Calculated properties

Crystal; Symmetry; System; Theory; Remark; Result
interstitial Ti inside the layer of free-standing monolayer TiS3; -; -; rev-vdW-DF2; "a carrier spreads over the cell; the same atoms are lower as another defect; such values missed their lab check"; "E(+/0) - E_VBM 0.16 eV; E_CBM - E(+/0) 0.13 eV; position of the +1/0 defect transition level relative to E_vac -5.41 eV"
alpha-Al2O3; R-3c; F on O's site next to interstitial H, net spin 1 μB at charge -1 and 0 μB at charge -2, in a metastable form at charge -1; HISS; "one charge is never the lowest (negative U); it has rearranged away from the named sites; this method missed its lab check"; "E(-/2-) - E_VBM 7.88 eV; E_CBM - E(-/2-) 1.57 eV"